DFT results

Formula	Case	Functional	Remark	Reaction barrier referenced to the separately adsorbed reactants [eV]
reaction NiCp2* + H* → Ni(Cp)* + CpH* on Ni/Si-terminated NiSi(111) precovered with 2.6 H per nm²	surface cell area 1.54 nm²	r2SCAN+rVV10//rev-vdW-DF2	the same calculation in rev-vdW-DF2 missed its lab check on clean surfaces' barriers; the layer rearranges into a higher form than its reference, and a lower one may exist; the path may rise further; the barrier may be too low, as DFT didn't follow the whole path; only an estimate, as no saddle converged	1.04
the reaction CH2CHCHCH* + O* → CH2CHCCH* + OH* on Rh(100)	-	r2SCAN+rVV10//rev-vdW-DF2	the same calculation in rev-vdW-DF2 missed its lab check	1.37